Calculations on Co2AlGa (space group Fm-3m) with r2SCAN yield a calculated energy gap of 0.00 eV.